formula, system, theory, remark, result
bare Cu(110) slab, "MoO2Cl2 adsorbed on a full inhibitor layer of (dimethylamino)trimethylsilane (bound by SiMe3(NMe2) → SiC5H14N* + ½ H2; 1.9 per nm²), 1.08 nm² cell, gas at 10 Pa", transition-state theory on optB88-vdW//r2SCAN+rVV10, not checked against measurements; with estimated vibrations, "log10 θ_mol,eq (fractional, non-reactive) at 400 °C -2.6"
amorphous Al2O3 with 7.2 OH per nm², "H2 adsorbed on a full inhibitor layer of butanoic acid (bound by nPrCOOH + OH* → C4H7O2* + H2O; 4.5 per nm²), 1.11 nm² cell, gas at 10 Pa", transition-state theory on r2SCAN+rVV10, this method missed its lab check on layers' densities and losses; one patch of a glass that a learned potential made; the reference surface relaxed to a lower form; the slab has a lower form, "log10 θ_mol,eq (fractional, non-reactive) at 250 °C -8.5"
bare Ru(0001) slab, "HfCl4 adsorbed on a full inhibitor layer of ethanol (bound by EtOH → C2H5O* + ½ H2; 5.7 per nm²), 1.57 nm² cell, gas at 10 Pa", transition-state theory on optB88-vdW//r2SCAN+rVV10, not checked against measurements; it binds more strongly between the inhibitors; with estimated vibrations, "log10 θ_mol,eq (fractional, non-reactive) at 250 °C -8.9"
adsorbate-free amorphous HfO2, "tricarbonyl(trimethylenemethane)ruthenium adsorbed on a full inhibitor layer of butanethiol (bound by BuSH → C4H9S* + H*; 0.8 per nm²), 1.19 nm² cell, gas at 10 Pa", transition-state theory on r2SCAN+rVV10, not checked against measurements; one patch of a glass that a learned potential made; with estimated vibrations, "log10 θ_mol,eq (fractional, non-reactive) at 250 °C -2.1"
native copper oxide modeled as Cu2O(100) with 5.6 bridging OH nm⁻², "HfCl4 adsorbed on a full inhibitor layer of acetylacetone (enol) (bound by Hacac + OH* → C5H7O2* + H2O; 2.8 per nm²), less one molecule per cell,, 1.43 nm² cell, gas at 10 Pa", transition-state theory on optB88-vdW//r2SCAN+rVV10, not checked against measurements; with estimated vibrations, "log10 θ_mol,eq (fractional, non-reactive) at 250 °C 0.0"
"dried a-SiO2 with strained, exposed Si sites and 1.4 free OH/nm²", "bis(ethylbenzene)molybdenum adsorbed, 1.45 nm² cell, gas at 10 Pa", transition-state theory on HSE06-D3(BJ)//r2SCAN+rVV10, not checked against measurements; one patch of a glass that a learned potential made; the slab has a lower form, "log10 θ_mol,eq (fractional, non-reactive) at 250 °C -5.6"
Si(100)(2×1) saturated with one OH/H pair per dimer (all OH on one side of the row), "RuO4 adsorbed, 1.18 nm² cell, gas at 10 Pa", transition-state theory on optB88-vdW//r2SCAN+rVV10, "not checked against measurements; a lower, reacted state exists; an electron probably moves on adsorption", "log10 θ_mol,eq (fractional, non-reactive) at 250 °C -4.8"
bare TiN(100), "MoO2Cl2 adsorbed on a full inhibitor layer of 1-octanethiol (bound by OctSH → C8H17S* + ½ H2; 5.6 per nm²), less one molecule per cell,, 1.78 nm² cell, gas at 10 Pa", transition-state theory on optB88-vdW//r2SCAN+rVV10, "not checked against measurements; the adsorbed precursor has a lower state, perhaps behind a barrier; the reference layer relaxed to a lower form; with estimated vibrations", "log10 θ_mol,eq (fractional, non-reactive) at 400 °C -9.2"
bare W(110), "bis(acetylacetonato)dioxomolybdenum adsorbed on a full inhibitor layer of aniline (bound by aniline → C6H6N* + ½ H2; 2.7 per nm²), less one molecule per cell,, 1.48 nm² cell, gas at 10 Pa", transition-state theory on optB88-vdW//r2SCAN+rVV10, not checked against measurements; with estimated vibrations, "log10 θ_mol,eq (fractional, non-reactive) at 250 °C 0.0"
bare c-TaN(100) (distorted), "MoCl5 adsorbed on a full inhibitor layer of butylphosphonic acid (bound by BuPO3H2 → PC4H10O3* + ½ H2; 5.2 per nm²), 1.54 nm² cell, gas at 10 Pa", transition-state theory on rev-vdW-DF2//r2SCAN+rVV10, "not checked against measurements; each molecule is taken to wait as the bound ion; its electronic state is in doubt; the adsorbed precursor is ionized, so this holds only at about one per cell; the ideal slab's distortion is peculiar to this cell; with estimated vibrations", "log10 θ_mol,eq (fractional, non-reactive) at 400 °C -2.0"
disordered RuO2 adlayer on Ru(0001) with surface OH coverage of 3.8 per nm² (model of native RuOx on Ru), "tetrakis(dimethylamido)hafnium adsorbed on a full inhibitor layer of butanethiol (bound by BuSH + OH* → C4H9S* + H2O; 3.8 per nm²), less one molecule per cell,, 1.57 nm² cell, gas at 10 Pa", transition-state theory on r2SCAN+rVV10, not checked against measurements; its electronic state is in doubt; one patch of a glass that a learned potential made; the reference layer relaxed to a lower form; with estimated vibrations, "log10 θ_mol,eq (fractional, non-reactive) at 250 °C -4.2"
"amorphous Si3N4 with 4.3 NH2 and 4.3 NH per nm², carrying the product of N-H* + Ru(acac)3 → N-Ru(acac)2* + Hacac", "H2 adsorbed, 2.33 nm² cell, gas at 10 Pa", transition-state theory on optB88-vdW//r2SCAN+rVV10, not checked against measurements; one patch of a glass that a learned potential made; the slab has a lower form, "log10 θ_mol,eq (fractional, non-reactive) at 250 °C -7.4"
bare Mo(110), "(cyclopentadienyl)indium adsorbed on a full inhibitor layer of butanethiol (bound by BuSH → C4H9S* + ½ H2; 5.9 per nm²), less one molecule per cell,, 1.54 nm² cell, gas at 10 Pa", transition-state theory on optB88-vdW//r2SCAN+rVV10, not checked against measurements; with estimated vibrations, "log10 θ_mol,eq (fractional, non-reactive) at 250 °C -8.5"
"H/Si0.5Ge0.5(100)-(2×1) (two H per dimer, one on each atom)", "tricarbonyl(2,3-dimethylbutadiene)ruthenium adsorbed, 1.22 nm² cell, gas at 10 Pa", transition-state theory on r2SCAN+rVV10, not checked against measurements; one random arrangement of the alloy, "log10 θ_mol,eq (fractional, non-reactive) at 250 °C -9.2"
wurtzite CoO(0001) with 5.7 bridging OH per nm² (a model of cobalt's native oxide), "bis(ethylcyclopentadienyl)ruthenium adsorbed on a full inhibitor layer of 3-hexyne (bound by hexyne + H* → C6H11*; 2.8 per nm²), less one molecule per cell,, 1.40 nm² cell, gas at 10 Pa", transition-state theory on optB88-vdW//r2SCAN+rVV10, not checked against measurements; this method nearly closes the oxide's gap; with estimated vibrations, "log10 θ_mol,eq (fractional, non-reactive) at 250 °C -4.0"
"hydroxylated monoclinic ZrO2(-111), with 4.5 bridging OH per nm², carrying the product of O-H* + Ru(cymene)(chd) → O-Ru(cymene)(chd·H)*", "H2 adsorbed, 1.33 nm² cell, gas at 10 Pa", transition-state theory on r2SCAN+rVV10, not checked against measurements, "log10 θ_mol,eq (fractional, non-reactive) at 250 °C -8.7"